Simulation summary

InGaAlN3 (space group P3m1); r²SCAN (remark: doubtful); hole mass (harmonic mean over directions) 0.462 m_e
Ga3AlBN5 (space group R3m, rhombohedral); N12; hole mass (harmonic mean over directions) 0.611 m_e
HgCl2 (space group Cmc2_1, orthorhombic); r2SCAN+D3(BJ) (remark: doubtful); hole mass (harmonic mean over directions) 2.909 m_e
LaNa2BiS4 (space group P-1, triclinic), -3% uniaxial deformation along [001], cell otherwise fixed; GGA-PBEsol; hole mass (harmonic mean over directions) 1.002 m_e; energy relative to the unstrained cell 6.082 meV/atom; uniaxial stress, positive in tension -2.708 GPa
LiCdI3 (space group C2/m, monoclinic); vdW-DF3-opt1; hole mass (harmonic mean over directions) 0.754 m_e
InAl5P2As4 (space group P3m1, trigonal), (0001)-plane biaxial strain: -1.5%, cell clamped out of plane; r²SCAN; hole mass (harmonic mean over directions) 0.314 m_e; median energy of the optical transitions 4.953 eV; energy relative to the unstrained cell 6.370 meV/atom; mean in-plane stress, positive in tension -3.053 GPa
Sn4H8N2S2 (space group C2/c, monoclinic), (001)-plane biaxial strain: -2%; r²SCAN; hole mass (harmonic mean over directions) 2.220 m_e
Cu4Sb4Se3STe4 (space group Pm, monoclinic); r2SCAN+D3(BJ) (remark: doubtful); hole mass (harmonic mean over directions) 0.484 m_e
Al2Se3 (space group Pna2_1, orthorhombic); GGA-PBEsol; hole mass (harmonic mean over directions) 0.314 m_e
monoclinic CaGe2O5, at 8 GPa; GGA-PBEsol; hole mass (harmonic mean over directions) 2.587 m_e; median energy of the optical transitions 9.946 eV
Cs2H2Te (space group C2/c, monoclinic), (010)-plane biaxial strain: -1%; HSE (remark: doubtful); hole mass (harmonic mean over directions) 2.014 m_e
Si3C4 (space group C2/m, monoclinic); r²SCAN; hole mass (harmonic mean over directions) 0.433 m_e
Ag2SiS3 (space group P2_1/c, monoclinic), under uniaxial strain of +2% in the [010] direction; r²SCAN; hole mass (harmonic mean over directions) 1.880 m_e; energy relative to the unstrained cell 0.977 meV/atom; uniaxial stress, positive in tension 0.744 GPa
LaAuS2 (space group Pnnm, orthorhombic); vdW-DF (remark: doubtful); hole mass (harmonic mean over directions) 0.829 m_e
C14H8S2 (space group P2_1/c, monoclinic), at 4 GPa; optB88-vdW; hole mass (harmonic mean over directions) 1.687 m_e
As2S2Se (space group R3m, rhombohedral); PBEsol+D3; hole mass (harmonic mean over directions) 0.448 m_e
Bi2OS2 (space group P4/nmm, tetragonal); rev-vdW-DF2; hole mass (harmonic mean over directions) 0.187 m_e
C4H5BrAtN3 (space group P-1); TASK (remark: doubtful); hole mass (harmonic mean over directions) 6.065 m_e
SrAg2S2 (space group C2/c); HSE (remark: doubtful); hole mass (harmonic mean over directions) 0.729 m_e
Si6H22N2O6P2 (space group P2_1/c, monoclinic); TASK (remark: doubtful); hole mass (harmonic mean over directions) 4.058 m_e
FeGa3 (space group P4_2/mnm, tetragonal), under uniaxial strain of -1.5% in the [100] direction; r²SCAN; hole mass (harmonic mean over directions) 1.064 m_e; energy relative to the unstrained cell 1.997 meV/atom; uniaxial stress, positive in tension -2.617 GPa
C4H8N2O2Se (space group P-1), +3% uniaxial strain along [010], other dimensions held; r2SCAN+D3(BJ) (remark: doubtful); hole mass (harmonic mean over directions) 4.382 m_e
PBr2 (space group P-1, triclinic); rev-vdW-DF2; hole mass (harmonic mean over directions) 1.300 m_e
SbGaO2Se (space group P4mm, tetragonal); r²SCAN (remark: doubtful); hole mass (harmonic mean over directions) 0.707 m_e
Li4CdN2 (space group C2/m), -1.2% biaxial strain in the (0001) plane; LDA; hole mass (harmonic mean over directions) 1.166 m_e; energy relative to the unstrained cell 1.580 meV/atom; mean in-plane stress, positive in tension -2.029 GPa
AlAsSiS (space group P3m1, trigonal), (0001)-plane biaxial strain: -1%; optB88-vdW; hole mass (harmonic mean over directions) 0.569 m_e
BaCaNH (space group P6_3mc, hexagonal), under uniaxial strain of +2.4% in the [0001] direction; r²SCAN (remark: doubtful: two programs disagree under PBEsol); hole mass (harmonic mean over directions) 1.864 m_e
Ge2N2O (space group Cmc2_1, orthorhombic); GGA-PBEsol; hole mass (harmonic mean over directions) 1.464 m_e
Y6ScInN8 (space group C2/m, monoclinic); GGA-PBEsol; hole mass (harmonic mean over directions) 0.530 m_e
Sc2Al2B3N7 (space group Imm2, orthorhombic), cell parameters taken from Ga2Al2B3N7; vdW-DF-C09 (remark: doubtful); hole mass (harmonic mean over directions) 1.812 m_e
AgLuS2 (space group R-3m); GGA-PBEsol; hole mass (harmonic mean over directions) 0.313 m_e; shear modulus (Hill average) 17.18 GPa; Young's modulus (Hill average) 48.12 GPa; elastic constant C11 144.3 GPa; elastic constant C12 60.93 GPa
Mn4Si7 (space group P-4c2), -0.8% uniaxial strain along [001]; HISS (remark: doubtful); hole mass (harmonic mean over directions) 1.529 m_e